Calculated properties

formula	space group	case	method	remark	formation energy with the Fermi level at midgap [eV]
trigonal Cd2SeS	P3m1	H interstitial defect (H(i)), Δμ at the growth limit of lowest defect ΔH_f	r2SCAN+rVV10 with HSE06 band edges	further charges may be stable	1.26
monoclinic SrTaF7	P2_1/m	vacancy on the F sublattice (V(F)), crystallographic site 2e at (0.65, 0.25, 0.05), synthesis conditions most favoring the defect	r2SCAN with HSE06 band edges	further charges may be stable	-1.26
BaNb2O4	Pbcm	N on O's site, site 8e at 0.01 0.15 0.5, in the growth that favours it most	r2SCAN with HSE06 band edges	-	0.62
orthorhombic SrCa(CO3)2	Pmc2_1	O-site Cl (Cl(O)), 2b site (0.5, 0.15, 0.88), under growth conditions most favorable to the defect	r2SCAN with HSE06 band edges	further charges may be stable	3.19
orthorhombic SiO2	C222_1	Si-site B (B(Si)), Δμ at the growth limit of lowest defect ΔH_f	r2SCAN with HSE06 band edges	further charges may be stable	0.91
orthorhombic Mg2VN3	Cmc2_1	vanadium-site Mo (Mo(V)), Δμ at the growth limit of lowest defect ΔH_f	r2SCAN with HSE06 band edges	further charges may be stable	0.10
Ca3Al2As4	C2/c	Ca vacancy, site 8f at 0.12 0.37 0.98, in the growth that favours it most	r2SCAN with HSE06 band edges	-	0.25
rhombohedral ZnInGaO4	R3m	Zn-site Rh (Rh(Zn)), Δμ at the growth limit of lowest defect ΔH_f	r2SCAN with HSE06 band edges	further charges may be stable	0.88
trigonal Sr3Ga3SbSi2O14	P321	O-site N (N(O)), 6g (0.09, 0.22, 0.77), in the defect's most favourable growth limit	r2SCAN with HSE06 band edges	-	3.07
Ca11Al14O32	C2	interstitial O, in the growth that favours it most	r2SCAN with HSE06 band edges	-	1.47
trigonal BiSnSbO6	P312	vacancy on the Sn sublattice (V(Sn)), Δμ at the growth limit of lowest defect ΔH_f	r2SCAN with HSE06 band edges	further charges may be stable	3.31
orthorhombic CdAsP	I2_12_12_1	P-site Si (Si(P)), Δμ at the growth limit of lowest defect ΔH_f	r2SCAN with HSE06 band edges	-	1.56
tetragonal Cu2MgTiS4	I-42m	Mg-on-Cu antisite defect (Mg(Cu)), Δμ at the growth limit of lowest defect ΔH_f	r2SCAN with HSE06 band edges	further charges may be stable	0.70
CaGeO3 perovskite	Pnma	Ca vacancy, in the growth that favours it most	r2SCAN with HSE06 band edges	-	2.63
Ga3AlP4	I-42m	Si on Ga's site, site 2a at 0 0 0, in the growth that favours it most	r2SCAN with HSE06 band edges	-	0.14
tetragonal MgSnN2	I-42d	N-site C (C(N)), μ_i fixed by the host's decomposition phases	r2SCAN with HSE06 band edges	-	4.33